First-principles data

glassy InGaZnO4, O atom (bonded to 2 In and 1 Zn; 3.25 Å from the defect) at an O vacancy (charge 0; the missing O was bonded to 2 In, 1 Ga and 1 Zn; nearest metals Ga at 1.4 Å, In at 2.0 Å, Zn at 2.5 Å, In at 2.7 Å and Zn at 3.2 Å) | HSE06 on r²SCAN geometries (remark: such values missed their lab check; a learned potential made the glass) | quadrupole coupling C_Q of ¹⁷O 6.01 MHz